Computed values

Crystal	Space group	Theory	Result
Nb3C2	P4/mbm, tetragonal	DFT-HSE06	bulk elastic modulus 287 GPa
LiScTl2F6	Fm-3m, cubic	DFT-HSE06	computed largest spacing between adjacent energy levels near the Fermi level 5.518 eV; computed gap between the highest occupied and lowest unoccupied levels 5.518 eV